Calculated properties

With the study of adsorption in HSE06 (starting from r2SCAN's structures), we obtain for the (1 1 0) surface of chalcopyrite ZnGeP<sub>2</sub> (space group I-42d) (slab: large) an E<sub>ads</sub>(H) from HSE06 of -0.28 eV. Calculations on the (0001) surface of Pt9 Sn2 Tm1 (space group P-3m1) with the study of adsorption in HSE06 (starting from r2SCAN's structures) yield an E<sub>ads</sub>(H) from HSE06 of -0.81 eV, an E<sub>ads</sub>(S) from HSE06 of -1.07 eV and an E<sub>ads</sub>(H) − E<sub>ads</sub>(S) (HSE06) of 0.27 eV. With the study of adsorption in HSE06 (starting from r2SCAN's structures), we obtain for the (0 0 1) surface of Cu1 Ir1 (space group C2/m) an E<sub>ads</sub>(H) from HSE06 of -0.32 eV, a HSE06 adsorption energy of CO of -0.71 eV and a HSE06 adsorption energy of H relative to that of CO of 0.40 eV. With the study of adsorption in HSE06 (starting from r2SCAN's structures), we obtain for the (1 0 2) surface of Ga2 P4 Si1 Zn1 (space group I-42m) (slab: large) an E<sub>ads</sub>(H) from HSE06 of -0.19 eV. With the study of adsorption in HSE06 (starting from r2SCAN's structures), we obtain for the (01-12) surface of C2 N1 Ti3 (space group P-3m1) an E<sub>ads</sub>(H) from HSE06 of -0.19 eV. With the study of adsorption in HSE06 (starting from r2SCAN's structures), we obtain for the (0 0 1) surface of Al3 Ni1 O10 Si2 (space group Pca2<sub>1</sub>) (remark: on one of two sides that nearly tie) an E<sub>ads</sub>(H) from HSE06 of -2.03 eV. With the study of adsorption in HSE06 (starting from r2SCAN's structures), we obtain for the (0001) surface of In2 Pt3 (space group P6<sub>3</sub>/mmc) an E<sub>ads</sub>(H) from HSE06 of -0.69 eV, an E<sub>ads</sub>(S) from HSE06 of -0.33 eV and an E<sub>ads</sub>(H) − E<sub>ads</sub>(S) (HSE06) of -0.36 eV. Calculations on the (11-20) surface of Al3 Cu1 Ni1 (space group P3m1) with the study of adsorption in HSE06 (starting from r2SCAN's structures) yield an E<sub>ads</sub>(H) from HSE06 of -0.43 eV. Calculations on the (001) surface of MgFe2O4 (space group P4122) with the study of adsorption in HSE06 (starting from r2SCAN's structures) yield an E<sub>ads</sub>(H) from HSE06 of -2.46 eV. With the study of adsorption in HSE06 (starting from r2SCAN's structures), we obtain for the (1 1 6) surface of Al2 Ti1 (space group I4<sub>1</sub>/amd) an E<sub>ads</sub>(H) from HSE06 of -0.86 eV, an E<sub>ads</sub>(N) from HSE06 of -2.06 eV and an E<sub>ads</sub>(H) − E<sub>ads</sub>(N) (HSE06) of 1.19 eV. With the study of adsorption in HSE06 (starting from r2SCAN's structures), we obtain for the (1 1 0) surface of Ba1 Sb2 Ti1 (space group I-42d) (remark: at this coverage) an E<sub>ads</sub>(H) from HSE06 of -0.48 eV. With the study of adsorption in HSE06 (starting from r2SCAN's structures), we obtain for the (1 2 1) surface of Pb1 Pd4 (space group I4/m) an E<sub>ads</sub>(H) from HSE06 of -0.67 eV, an E<sub>ads</sub>(S) from HSE06 of -1.10 eV and an E<sub>ads</sub>(H) − E<sub>ads</sub>(S) (HSE06) of 0.44 eV. Calculations on the (001) surface of KCu4S3 (space group P4/mmm) with the study of adsorption in HSE06 (starting from r2SCAN's structures) yield an E<sub>ads</sub>(H) from HSE06 of 0.13 eV, a HSE06 adsorption energy of CH<sub>3</sub> of 1.30 eV and a HSE06 adsorption energy of H relative to that of CH<sub>3</sub> of -1.17 eV. Calculations on the (0001) surface of Ag1 Te6 Zr3 (space group P-31m) with the study of adsorption in HSE06 (starting from r2SCAN's structures) yield an E<sub>ads</sub>(H) from HSE06 of 0.72 eV, a HSE06 adsorption energy of CO of -0.62 eV and a HSE06 adsorption energy of H relative to that of CO of 1.34 eV. With the study of adsorption in HSE06 (starting from r2SCAN's structures), we obtain for the (0 1 0) surface of Mg1 O4 Zn3 (space group Pmn2<sub>1</sub>) (slab: large) (remark: at this coverage) an E<sub>ads</sub>(H) from HSE06 of 0.32 eV. With the study of adsorption in HSE06 (starting from r2SCAN+rVV10's structures), we obtain for the (1 1 -1) surface of Rb2 Se3 V1 (space group C2/m) (slab: large) an E<sub>ads</sub>(H) from HSE06 of -0.03 eV. Calculations on the (010) surface of Sr2FeCrO5 (space group Pmc21) with the study of adsorption in HSE06 (starting from r2SCAN's structures) yield an E<sub>ads</sub>(H) from HSE06 of -1.00 eV. With the study of adsorption in HSE06 (starting from r2SCAN+D4's structures), we obtain for the (01-14) surface of Au2 Bi3 La5 Sb2 (space group P-3m1) an E<sub>ads</sub>(H) from HSE06 of -0.48 eV. Calculations on the (0 1 0) surface of Be1 Cu3 Li1 S6 Se1 Si2 (space group Cc) (slab: large) with the study of adsorption in HSE06 (starting from r2SCAN's structures) (remark: at this coverage) yield an E<sub>ads</sub>(H) from HSE06 of -0.07 eV. Calculations on the (100) surface of Ag2HgSiSe2S2 (space group C2) with the study of adsorption in HSE06 (starting from r2SCAN's structures) (remark: at this coverage) yield an E<sub>ads</sub>(H) from HSE06 of 1.21 eV. With the study of adsorption in HSE06 (starting from r2SCAN's structures), we obtain for the (001) surface of UAl2Si (space group P4/mmm) an E<sub>ads</sub>(H) from HSE06 of -0.08 eV. Calculations on the (0 0 1) surface of Pd4 Rh4 Te1 Zn6 (space group P4mm) with the study of adsorption in HSE06 (starting from r2SCAN's structures) yield an E<sub>ads</sub>(H) from HSE06 of -0.26 eV. Calculations on the (0 1 0) surface of Cu2 Ge1 Ni1 (space group Pmmn) with the study of adsorption in HSE06 (starting from r2SCAN's structures) yield an E<sub>ads</sub>(H) from HSE06 of -0.52 eV. With the study of adsorption in HSE06 (starting from r2SCAN+rVV10's structures), we obtain for the (0 1 0) surface of Cs1 Rb2 S1 Se3 V1 (space group Pnma) an E<sub>ads</sub>(H) from HSE06 of 0.17 eV. Calculations on the (1 0 0) surface of Ag2 Cd1 Se2 Si1 Te2 (space group C2) with the study of adsorption in HSE06 (starting from r2SCAN+rVV10's structures) yield an E<sub>ads</sub>(H) from HSE06 of 1.19 eV. With the study of adsorption in HSE06 (starting from r2SCAN's structures), we obtain for the (1 0 0) surface of Al1 Ga2 Ir1 O6 (space group P2<sub>1</sub>/m) (remark: at this coverage) an E<sub>ads</sub>(H) from HSE06 of 1.74 eV. With the study of adsorption in HSE06 (starting from r2SCAN's structures), we obtain for the (121) surface of Cu4Ge (space group I4/m) an E<sub>ads</sub>(H) from HSE06 of -0.37 eV, an E<sub>ads</sub>(S) from HSE06 of -0.88 eV and an E<sub>ads</sub>(H) − E<sub>ads</sub>(S) (HSE06) of 0.51 eV. With the study of adsorption in HSE06 (starting from r2SCAN's structures), we obtain for the (0 0 1) surface of Sb1 Si1 Zr1 (space group P4/nmm) an E<sub>ads</sub>(H) from HSE06 of -0.23 eV. With the study of adsorption in HSE06 (starting from r2SCAN's structures), we obtain for the (0001) surface of B20 Ca1 Mo4 Sn3 Zr8 (space group R-3m) an E<sub>ads</sub>(H) from HSE06 of 0.57 eV, a HSE06 adsorption energy of CO of -0.42 eV and a HSE06 adsorption energy of H relative to that of CO of 0.99 eV. Calculations on the (0 0 1) surface of Ni2 Sn1 (space group P4/nmm) with the study of adsorption in HSE06 (starting from r2SCAN's structures) yield an E<sub>ads</sub>(H) from HSE06 of 0.14 eV, a HSE06 adsorption energy of CO of -1.18 eV and a HSE06 adsorption energy of H relative to that of CO of 1.33 eV. With the study of adsorption in HSE06 (starting from r2SCAN's structures), we obtain for the (01-18) surface of C3 N1 Th4 (space group R-3m) an E<sub>ads</sub>(H) from HSE06 of -0.56 eV. Calculations on the (1 1 0) surface of Rb3 Se4 V1 (space group I-43m) (slab: large) with the study of adsorption in HSE06 (starting from r2SCAN's structures) yield an E<sub>ads</sub>(H) from HSE06 of 0.20 eV.